DFT results

Formula  Method  Remark  Decadic logarithm of K$_{eq}$ at 25 °C  Standard Gibbs free energy change for the reaction at 25 °C [kJ mol⁻¹]
reaction of [TaOCl(OH)$_{3}$(H$_{2}$O)]⁻ with Cl⁻ and H⁺ in water to give [TaCl$_{2}$(OH)$_{4}$]⁻ and H$_{2}$O  ωB97M-V/SMD//B3LYP-D4 with 12 explicit outer waters  not checked against measurements, and ωB97M-V/SMD's mean absolute error on binding constants is 1.8 log units  -1.9  11.0